Calculated properties

compound	system	functional	remark	result
boron-doped amorphous silica (4 B per 15 Si, Si$_{30}$B$_{8}$O$_{72}$ supercell)	reaction B-O + HF → B-F + H-O of one molecule with one B-O bond, at one 1.38 Å bond picked for a low product, with the attacked B bonded to 3 O, and the leaving O to 2 B at an angle of 130° to the bond, at the transition state	r2SCAN+rVV10	the glass is a bond-switching model	imaginary frequency (rest of the glass fixed) 937 1/cm; B···O separation of the attacked centre and the leaving atom 1.54 Å; internuclear distance r between the attacked boron and the fluorine of the attacking molecule 1.69 Å; internuclear distance r from the transferred H to the F of the attacking molecule 1.17 Å; distance between the leaving O and the transferred H 1.22 Å
Si$_{27}$C$_{18}$O$_{45}$H$_{54}$ model of organosilicate glass (SiCOH) with a methyl-to-silicon ratio of 2:3	reaction Si-O + NH3 → Si-NH2 + H-O of one molecule with one Si-O bond, in the transition-state structure for one 1.63 Å bond of the attacked SiO4 unit, selected for a low-energy TS, the leaving O bridging 2 Si at an angle of 126°	r2SCAN+rVV10	the glass is a bond-switching model	imaginary frequency (rest of the glass fixed) 206 1/cm; Si···O separation of the attacked centre and the leaving atom 2.39 Å; internuclear distance r between the attacked silicon and the nitrogen of the attacking molecule 1.83 Å; internuclear distance r from the transferred H to the N of the attacking molecule 1.10 Å; distance between the leaving O and the transferred H 1.50 Å